First-principles data

A neutral Cu interstitial in Cd2SnGeAs4 (I-42m) (32-atom cell, from the pure elements) was studied in PET-OMat-S (machine-learned potential), where its formation energy equals 0.65 eV.
BeAg2SnSe4 (I-4) was studied in SCAN+rVV10, where its hole mass (harmonic mean over directions) equals 0.305 m_e.
A (11-20) slab of Y3C (approx. thickness 7 Å, Sc instead of the outermost Y) was studied in DFT-PBEsol, where its mean distance to the nearest neighbour equals 2.469 Å, its height between the outermost atoms equals 5.006 Å and its distance from a replaced site to the nearest atom of the rest of the film equals 2.130 Å.
Neutral F_i in Ba3ZrTi2O9 (#164) (cell size N_atoms = 30) was studied in optB86b-vdW, where its net spin moment of the cell equals 0.995 μB and its largest spin moment on one atom equals 0.211 μB.
Within DFT-HSE06, an atomically thin sheet of LuScS2Br2 (remark: doubtful) is found to have an ionization potential of 7.46 eV.
Within DFT-PBEsol, neutral Sr_Ba (14-fold site) in Ba2Sr2Cu (#123) (cell size N_atoms = 30) is found to have a density of states within about 0.4 eV of the Fermi level of 1.096 states/eV per atom.
Within DFT-PBEsol, a (100) slab of MgZn3O4 (approx. thickness 11 Å, Cu instead of the outermost Zn) is found to have a density of states within about 0.2 eV of the Fermi level of 0.350 states/eV per atom, a spin polarisation near the Fermi level of -1.81 % and a largest spin moment on one atom of 0.079 μB.
Hf_Ta (3-fold site) in Ta2NbN3 (#174) (1 out of 12) was studied in PET-OMat-S (machine-learned potential), where its substitution energy equals -0.54 eV.